Compound; Space group; Functional; Remark; Lowest zone-centre optic mode frequency (negative when imaginary) [cm-1]
Tl2HgSe2; Pbam, No. 55; DFT-PBEsol; -; 15.84
Hf2PtSe4Te2; Cm, No. 8; PET-MAD-S 1.6+D3(BJ) (machine-learned potential); -; 47.47
SrHN; I4mm, No. 107; PET-MAD-S 1.6+D3(BJ) (machine-learned potential); -; 230.8
La2Sc3; R-3m; DFT-PBEsol; -; 40.95
Ba2TaS2Se2; I4/mmm, No. 139; DFT-PBEsol; -; 61.00
Mg2TaN3; C2/m, No. 12; optPBE-vdW; -; 28.64
V3Ru2Fe2; R-3m, No. 166; DFT-PBEsol; -; 138.5
TaPd5Zn4; P4/mmm, No. 123; PET-MAD-S 1.6 (machine-learned potential); -; 49.42
Mn2Fe2Co3; Imm2; MACE-MPA-0 (machine-learned potential); -; 67.45
Pd7InSb2As2; C2/m, No. 12; PET-OMAD-S (machine-learned potential); -; 29.24
RuNiCuAl2; I4mm; PET-OMat-S (machine-learned potential); -; 135.6
Ti2PdSi2; P4/mbm; MACE-MPA-0 (machine-learned potential); -; 65.27
ScRhSi3; Cmmm, No. 65; DFT-PBEsol; -; 77.55
MgPb3S4; R-3m, No. 166; PET-MAD-S 1.6 (machine-learned potential); -; 37.61
K2Pb2AsSb; P3m1, No. 156; DFT-PBEsol; -; 27.81
LaRuSn; C2/m, No. 12; DFT-PBEsol; -; 74.95
CaNiO3; R-3c, No. 167; DFT-PBEsol; -; -100.5
MoGeO2; R-3m; PET-MAD-S 1.6 (machine-learned potential); -; 94.26
MnFe3PtNi3; Imm2; MACE-MPA-0 (machine-learned potential); -; 106.8
NbVB; I4/mmm; PET-OMat-S (machine-learned potential); -; 173.1
EuHg3; P6_3/mmc, No. 194; PET-OMat-S (machine-learned potential); not the ground state; 18.87
BaCa2Mg; P4/mmm, No. 123; DFT-PBEsol; -; 55.94
Y3Au2Ag3; P-62m, No. 189; PET-OMat-S (machine-learned potential); -; 54.68
LaScPd2Ga2; P-3m1, No. 164; PET-MAD-S 1.6 (machine-learned potential); -; 65.27